With LDA, we obtain for In2GaSe3 in C2/m (-1.5% biaxial strain in the (001) plane) a total energy per atom referenced to zero strain of 2.245 meV per atom and a mean in-plane stress (negative in compression) of -0.984 GPa.

Calculations on GaW4S8 in F-43m ((001) in-plane biaxial strain of +1.5%) with PBE yield a total energy per atom referenced to zero strain of 3.472 meV per atom and a mean in-plane stress (negative in compression) of 2.118 GPa.

With SevenNet-0 (machine-learned potential), we obtain for ordered Sn0.4Si0.6 in Cm ((001) in-plane biaxial strain of +2%) a total energy per atom referenced to zero strain of 4.436 meV per atom and a mean in-plane stress (negative in compression) of 1.363 GPa.

Calculations on Heusler AlFe2V ((110) in-plane biaxial strain of -2%) with SevenNet-l3i5 (machine-learned potential) yield a total energy per atom referenced to zero strain of 8.141 meV per atom and a mean in-plane stress (negative in compression) of -5.926 GPa.